Calculated properties

| Compound | Symmetry | Theory | Remark | Result |
|---|---|---|---|---|
| Pb$_{2}$Ti$_{4}$O$_{9}$F$_{2}$ | C2/m | DFT (PBEsol) | - | minimum first-shell distance around F 2.279 Å; distance from F to its farthest first-shell neighbor 2.559 Å |
| SnF4 | I4/mmm | r2SCAN+D3(BJ) | doubtful | minimum first-shell distance around F 1.899 Å |
| NaAgCuF$_{4}$ | Pc | DFT (LDA) | - | minimum first-shell distance around F 1.888 Å; distance from F to its farthest first-shell neighbor 1.907 Å |